First-principles data

Q: What does r²SCAN ΔSCF give for a Zn atom (neighbours O at 1.91, 1.96, 1.99 and 2.24 Å; nearest metal Ga at 2.90 Å) in a-InGaZnO4 (quenched, defect-free, sample ID 2) (remark: not checked against measurements; a learned potential made the glass)?
A: The Zn 2p BE shift vs. mean Zn BE of the defect-free film is -0.07 eV.